Simulation summary

1. RhNiAs in P4/nmm, Zn_As center, 25% Zn-doped: PBEsol (remark: doubtful) density of states within about 0.4 eV of the Fermi energy 0.642 states/eV per atom
2. ZrTaMo in Cmmm: RPBE theoretical E_gap 0.0 eV
3. akimotoite (MgSiO3), (11-20) face, d_slab = 9.4 Å: LDA electron affinity 3.3 eV
4. CoCuAl2 in P4/mmm: SevenNet-0 (machine-learned potential) cell volume per atom 13 Å³ per atom
5. Sn2Pb5GeTe2Se6 in Cm: r2SCAN+rVV10 harmonic mean of the directional hole effective masses 0.414 m_e
6. ordered PtS0.5Se1.5 in Cm, 2D sheet, 2-layer stack: r2SCAN+rVV10 (remark: doubtful) valence band maximum below the vacuum level 5.7 eV
7. Si2GeO6 in C222: revPBE (remark: doubtful: it includes the strain energy of another functional's geometry) excess enthalpy over a mechanical mixture of P6222 SiO2 and P6222 GeO2 5.058 meV/atom
8. PdSeS in P21/c: PBEsol cell volume per atom 19 Å³ per atom
9. Mg2B2O5 in P-1, N substituting for O (site 1 of 5), 5% N: PBE0@PBE (remark: doubtful) theoretical width of the largest electronic gap close to EF 3.925 eV
10. Mn3As2 in C2/m: SevenNet-l3i5 (machine-learned potential) cell volume per atom 14 Å³ per atom
11. InGaAlP3 in Imm2, (010) face, d_slab = 4.0 Å: HSE06@PBE valence band maximum below the vacuum level 6.0 eV
12. ordered Co2Si0.5Ge0.5 in Pmc21: PBEsol density of states within about 0.4 eV of the Fermi energy 1.023 states/eV per atom, spin polarisation in the vicinity of the Fermi level -9.34 %, largest atomic spin magnetic moment 0.391 Bohr magnetons